Simulation summary

Crystal	Space group	Case	Functional	Remark	Result	measured
ScNi4Si	Cmmm	(130) surface, no spin	r2SCAN	-	work function 4.51 eV	-
monoclinic potassium ethanedioate	No. 14	-	r2SCAN+rVV10	-	ρ 2.50 g/cm3; energy of cohesion 5.30 eV per atom	-
Zr6Co5As7	P3m1	-	r2SCAN	-	ΔEf -0.80 eV per atom	-
CoPSe	Pbca	(001) surface, slab: large	the study of adsorption in HSE06 (starting from r2SCAN+rVV10's structures)	-	CO adsorption energy (HSE06) -1.25 eV	-
cubic Cu3Os5Er8	No. 221	-	r2SCAN	-	energy relative to the most stable decomposition products 22 meV/atom; total DOS at the Fermi energy 0.33 per eV per atom	-
triclinic PtRbCsGe2	No. 2	(10-1)-oriented surface	r2SCAN+rVV10	-	E_surf 0.46 J m-2	-
cubic metallic silver	No. 213	-	r2SCAN+rVV10	-	mean surface energy of the equilibrium morphology 1.20 J m-2; Wulff shape flatness 1; equilibrium crystal shape (ECS) elongation 1; sphericity of the equilibrium crystal shape 0.99; nanoparticle formation energy (size 5 nm) 0.217 eV per atom	Ag (Fm-3m): mean surface energy = 1.12 J/m² (solid at melting point)
CuMgInTe3	Cm	(201) surface	r2SCAN+rVV10	may be polar	E_surf 0.50 J m-2	-
cubic W2Pa	No. 227	-	r2SCAN	-	net magnetic moment μ 0.00 μB/atom	-
tetragonal TiBaN2	No. 129	-	HSE06	-	theoretical energy gap 1.72 eV	-
rhombohedral InSiS	No. 166	-	optB86b-vdW	-	sliding barrier ΔE_slide 1.60 meV/Å^2; sliding energy barrier (higher value if there are two interlayer gaps) 1.60 meV/Å^2	-
orthorhombic Al7LiO2N6	No. 55	-	r2SCAN	-	average volume per atom 10.3 Å³/atom	-